Simulation summary

When Fe2Be13B4 (R-3m) is calculated with r²SCAN, the calculated E_gap is 0.0 eV. We ran r²SCAN on V2Mn2Fe2Si5 (Ibam) and found that its calculated E_gap is 0.0 eV. We ran HSE on Zr₂Sb₂O₇ (P4₂/ncm, no. 138) and found that its calculated E_gap is 2.2 eV. We ran r²SCAN+rVV10 on Ni₂GeTe₅ (R3̄m, no. 166) and found that its calculated E_gap is 0.0 eV. We ran r²SCAN on AgTiNbO₅ (Cm, no. 8) and found that its calculated E_gap is 2.0 eV. When AlGe2N3 (Pca21) is calculated with r²SCAN, the calculated E_gap is 2.5 eV. When SbSiTe₄ (P3̄, no. 147) is calculated with r²SCAN+rVV10, the calculated E_gap is 0.0 eV. We ran r²SCAN+rVV10 on Fe₃VS₄ (P6₃mc, no. 186) and found that its calculated E_gap is 0.6 eV.